DFT-PBEsol gives Ca3NiAl3Si2 (space group P-62m, no. 189) (remark: doubtful) an electronic DOS in a window of about ±0.2 eV centered on the Fermi energy of 0.458 states/eV per atom.
DFT-PBEsol gives Nb2Ti3Ir (space group R-3m, no. 166) (keeping the Zr2Ti3Ir lattice) an electronic DOS in a window of about ±0.2 eV centered on the Fermi energy of 1.036 states/eV per atom.
TASK predicts that La3CuGe3 (space group Imm2, no. 44) ((001)-plane biaxial strain: -2%) has an electronic DOS in a window of about ±0.2 eV centered on the Fermi energy of 0.681 states/eV per atom.
DFT-PBEsol gives HfCo2Cu (space group P4/mmm, no. 123) (keeping the HfRh2Cu lattice) an electronic DOS in a window of about ±0.2 eV centered on the Fermi energy of 0.972 states/eV per atom, an average Fermi velocity of 1.731 10⁵ m/s, a spin polarization P close to the Fermi level of -84.34 % and a maximum local spin moment of 0.528 μB.
DFT-PBEsol predicts that LaZnGe (space group P6/mmm) has an electronic DOS in a window of about ±0.2 eV centered on the Fermi energy of 0.664 states/eV per atom, a polycrystalline shear modulus in the Voigt-Reuss-Hill approximation of 33.54 GPa, an E_VRH of 86.39 GPa, an elastic constant C11 of 121.7 GPa, an elastic constant C12 of 50.16 GPa and an elastic constant C13 of 51.46 GPa.
r2SCAN+D3(BJ)-ATM+SOC predicts that LaAg4Ga2 (space group I4/mmm) has an electronic DOS in a window of about ±0.2 eV centered on the Fermi energy of 0.374 states/eV per atom.
r2SCAN+rVV10 gives PbP (space group R3m, no. 160) an electronic DOS in a window of about ±0.2 eV centered on the Fermi energy of 0.202 states/eV per atom and an average Fermi velocity of 5.782 10⁵ m/s.
r2SCAN+SOC predicts that Zr4PdPt (space group P4/mmm, no. 123) has an electronic DOS in a window of about ±0.2 eV centered on the Fermi energy of 0.561 states/eV per atom.